(010)-oriented monoclinic CsPdBr3 surface [C2/m], film 21.4 angstroms in thickness
functional: DFT-LDA
ionisation energy: 6.2 eV